Calculated properties

1. chromium(II) sulfide in P6₃/mmc, No. 194: DFT-r2SCAN net spin moment 0.0 μ_B/atom
2. TiNb₂Au₂ intermetallic in I4mm, No. 107: DFT-r2SCAN ρ 11.96 g/cm³, energy relative to competing phases 29 meV/atom, cohesive energy 5.15 eV atom⁻¹, DOS(EF) 0.55 per eV per atom
3. CaAg₄Zn₈ intermetallic in I4/mmm, No. 139: a learned potential, Reuss's bound at 300 K, on a structure that the potential relaxed and DFT didn't Reuss-averaged bulk modulus BR at room temperature (ML potential) 74 GPa
4. rubidium hexatitanate in C2/m, No. 12: r2SCAN, on the structure from r2SCAN electronic contribution to the dielectric constant (r2SCAN) 3.71
5. ScRh₂Sn intermetallic in Fm3̄m, No. 225: DFT-r2SCAN ρ 9.30 g/cm³, energy relative to competing phases 19 meV/atom, DOS(EF) 0.47 per eV per atom
6. CdAlCl₄ (cadmium aluminum chloride) in C2/m, No. 12: r2SCAN+rVV10 (remark: without LO-TO splitting) maximum zone-center phonon frequency (no LO-TO splitting) 535 1/cm
7. SrSeBr in P2₁/c, No. 14: r2SCAN with independent particles and HSE06's gap spread of the absorption onset energy E_onset between polarisations 1.87 eV
8. ThZn₂C₂ (thorium zinc carbide) in P3̄m1, No. 164: DFT-r2SCAN volume 14 A^3/atom
9. Cs₂TeSeS in Cm, No. 8: DFT-HSE06 theoretical energy band gap 1.7 eV
10. thorium germanate in I4₁/amd, No. 141: DFT-r2SCAN E_f -3.0 eV atom⁻¹
11. Cs₂BiAuBr₆ (cesium bismuth gold bromide) in Fm3̄m, No. 225: r2SCAN+rVV10 theoretical energy band gap 0.4 eV
12. KPtSc₂Te₆ (potassium platinum scandium telluride) in R3̄m, No. 166: rev-vdW-DF2 volume 29 A^3/atom